Computed values

Si dangling bond backed by two O and one Si near the SiO<sub>2</sub>/Si(110) interface, 1.4 Å into the amorphous SiO2 from interface 1, total charge -1, reaction: Si-H + H in a bond of the channel → bare Si + H2 by HSE06 + transition-state theory with a kT/h prefactor (remark: one path at one site in one model; the bonds that change differ from those named; this method missed its lab check) -> log10 of the zero-point-corrected forward rate per second (at 125 °C) -8.0, log10 of the zero-point-corrected forward rate per second (at 400 °C) 0.8